{"formula": "GeIn₂MgN₄", "sg": "I-42m, No. 121", "case": "-1% equibiaxial strain in (100)", "xc": "r²SCAN", "total energy per atom referenced to zero strain [meV per atom]": 1.657, "average in-plane stress (σ_xx + σ_yy)/2 (tensile > 0) [GPa]": -1.976}